r2SCAN with semicore states predicts that a Zn atom (bonded to 4 O at 1.90 to 2.05 Å) in low-density amorphous InGaZnO4 (4.75 g/cm³) (sample 7, generated by quenching, no defect introduced) (remark: such values missed their lab check; a learned potential made the glass) has a ⁶⁷Zn C_Q of 24.3 MHz.